Computed values

* amorphous HfO₂ (6.7 OH/nm²) after the reaction Mo(CO)₆ → Mo(CO)₅* + CO, reaction Mo(CO)5* + H2 → Mo(CO)4(H2)* + CO, 1.19 nm² cell: r²SCAN+rVV10 (remark: one patch of a glass that a learned potential made) Mo–H separation at the saddle point for the bond that forms 3.59 Å, d<sub>TS</sub>(Mo–C) of the bond cleaved in the reaction 3.43 Å, lower bound on the imaginary frequency of the transition state 42 cm^-1, zero-point energy of the transition state less that of the separated reactants -0.02 eV